Computed values

NaAg3ZrSeS3 in R3m, No. 160 by GGA-PBEsol => hole effective mass (harmonic mean over directions) 0.681 m₀, Hill shear modulus 13.71 GPa, Young's modulus (Voigt–Reuss–Hill average) 36.70 GPa, frequency of the highest optical mode at Γ in the computed cell 371.7 cm^-1, mixing enthalpy with respect to P-43m NaAg3ZrSe4 and P-43m NaAg3ZrS4 -1.811 meV atom⁻¹, VRH Poisson's ratio 0.339
Zr2TiSnO8 in C222, No. 21 by mBJ (remark: doubtful) => hole effective mass (harmonic mean over directions) 5.091 m₀
In3GaTe10 in Cm, No. 8 by r²SCAN+D3(BJ) => hole effective mass (harmonic mean over directions) 0.424 m₀, mixing enthalpy with respect to Cmc21 Ga2Te5 and Cmc21 In2Te5 2.851 meV atom⁻¹
Ba4SrAu2O8 in I4/mmm by PBEsol+D3(BJ) => hole effective mass (harmonic mean over directions) 1.629 m₀
Y2Zr2O7 (yttrium zirconate) in C2/m, No. 12 by r²SCAN (remark: doubtful) => hole effective mass (harmonic mean over directions) 1.877 m₀
Sr6TiO8 in Fm-3m by GGA-PBEsol (remark: doubtful) => hole effective mass (harmonic mean over directions) 1.256 m₀
FrNa2AsS4 in I-42m, No. 121 by GGA-PBEsol => hole effective mass (harmonic mean over directions) 1.258 m₀, Hill shear modulus 8.86 GPa, Young's modulus (Voigt–Reuss–Hill average) 23.54 GPa, elastic stiffness coefficient c11 45.09 GPa, elastic stiffness coefficient c12 21.26 GPa
InGaS2 in C2/m by r²SCAN+D3(BJ) => hole effective mass (harmonic mean over directions) 0.407 m₀, Hill shear modulus 17.93 GPa, Young's modulus (Voigt–Reuss–Hill average) 45.65 GPa, mixing enthalpy with respect to R-3m GaS and R-3m InS 16.63 meV atom⁻¹
Pt3Sn2SeS9 in Cm by r²SCAN+D3(BJ) (remark: doubtful) => hole effective mass (harmonic mean over directions) 1.162 m₀
InGa2Al3Sb6 in R3, No. 146 by mBJ => hole effective mass (harmonic mean over directions) 0.175 m₀
Zn5Se3Te2 in R3m, No. 160 by r²SCAN => hole effective mass (harmonic mean over directions) 0.296 m₀
CuCdAlS3 in Cm, No. 8 by HISS (remark: doubtful) => hole effective mass (harmonic mean over directions) 0.942 m₀